{"formula": "SnSi5Ge2C4", "sg": "Pm", "xc": "DFT (r2SCAN)", "average bond length from Ge to its 4 closest atoms [angstrom]": 2.364, "average bond length from C to its 4 closest atoms [angstrom]": 2.037}
{"formula": "trigonal Si3GeO8", "sg": "P3", "xc": "DFT-PBE", "remark": "doubtful", "average bond length from Ge to its 4 closest atoms [angstrom]": 1.761}
{"formula": "monoclinic NaGaGe2O6", "sg": "C2/c", "xc": "DFT-PBEsol", "average bond length from Ge to its 4 closest atoms [angstrom]": 1.760}
{"formula": "triclinic Sn3Si2GeO12", "sg": "P1", "xc": "DFT-PBE", "average bond length from Ge to its 4 closest atoms [angstrom]": 1.771}
{"formula": "triclinic Na2Ga2Si3GeO12", "sg": "P1", "xc": "DFT-PBEsol", "average bond length from Ge to its 4 closest atoms [angstrom]": 1.753}
{"formula": "GeSi5", "sg": "C2/m", "xc": "DFT-PBE", "average bond length from Ge to its 4 closest atoms [angstrom]": 2.427}
{"formula": "monoclinic Si6GeC2Sn3", "sg": "Cm", "xc": "DFT (r2SCAN)", "average bond length from Ge to its 4 closest atoms [angstrom]": 2.403, "average bond length from C to its 4 closest atoms [angstrom]": 2.049}
{"formula": "monoclinic GeSi7", "sg": "Pm", "xc": "DFT-PBE", "average bond length from Ge to its 4 closest atoms [angstrom]": 2.416}
{"formula": "monoclinic ZrGeSi4N8", "sg": "Pm", "xc": "DFT-PBEsol", "average bond length from Ge to its 4 closest atoms [angstrom]": 1.814, "average bond length from Zr to its 4 closest atoms [angstrom]": 1.984}